{"formula": "Ag2TlFeS4", "sg": "I-4", "xc": "PET-OMat-S (machine-learned potential)", "lowest optical phonon at the zone centre (negative if imaginary) [cm⁻¹]": 41.60}
{"formula": "Sr2PdAg", "sg": "No. 225", "xc": "MACE-MPA-0 (machine-learned potential)", "lowest optical phonon at the zone centre (negative if imaginary) [cm⁻¹]": 46.18}
{"formula": "CuCo7", "sg": "No. 187", "xc": "SevenNet-l3i5 (machine-learned potential)", "lowest optical phonon at the zone centre (negative if imaginary) [cm⁻¹]": 76.55}
{"formula": "HfNbAg", "sg": "No. 107", "xc": "MACE-MPA-0 (machine-learned potential)", "lowest optical phonon at the zone centre (negative if imaginary) [cm⁻¹]": 80.29}
{"formula": "ZnSc2SnO6", "sg": "No. 146", "xc": "DFT-PBEsol", "lowest optical phonon at the zone centre (negative if imaginary) [cm⁻¹]": 114.6, "mean electronic relative permittivity": 4.731, "long-wavelength refractive index (mean over directions)": 2.175, "birefringence (extraordinary less ordinary index)": -0.058}
{"formula": "Pd3Ga2", "sg": "No. 164", "xc": "PET-MAD-S 1.6 (machine-learned potential)", "lowest optical phonon at the zone centre (negative if imaginary) [cm⁻¹]": 97.12}
{"formula": "ZrGeO4", "sg": "No. 119", "xc": "DFT-PBEsol", "lowest optical phonon at the zone centre (negative if imaginary) [cm⁻¹]": 153.0, "mean electronic relative permittivity": 4.448, "long-wavelength refractive index (mean over directions)": 2.109, "birefringence (extraordinary less ordinary index)": 0.020}
{"formula": "CrAg3Te4", "sg": "No. 215", "xc": "MACE-MPA-0 (machine-learned potential)", "lowest optical phonon at the zone centre (negative if imaginary) [cm⁻¹]": 26.76}
{"formula": "Sr3CaSe4", "sg": "No. 221", "case": "applied [110]–[001] shear of +2.25%", "xc": "DFT-PBEsol", "lowest optical phonon at the zone centre (negative if imaginary) [cm⁻¹]": 64.60, "mean electronic relative permittivity": 5.531, "long-wavelength refractive index (mean over directions)": 2.352}
{"formula": "Ag7In", "sg": "No. 47", "xc": "DFT-PBEsol", "lowest optical phonon at the zone centre (negative if imaginary) [cm⁻¹]": 67.52}
{"formula": "RhSn2", "sg": "No. 62", "xc": "MACE-MPA-0 (machine-learned potential)", "lowest optical phonon at the zone centre (negative if imaginary) [cm⁻¹]": 44.85}
{"formula": "Cs2ZnI4", "sg": "No. 11", "xc": "PET-MAD-S 1.6+D3(BJ) (machine-learned potential)", "lowest optical phonon at the zone centre (negative if imaginary) [cm⁻¹]": 23.78}